Al2 Ga1 In2 N7 Sc2 [Cm, #8] by DFT (r2SCAN) (remark: doubtful: the cell and its end members may not have kept one structure) => energy of mixing from Sc2In2Ga3N7 and Sc2In2Al3N7 in the Cm structure 2.113 meV/atom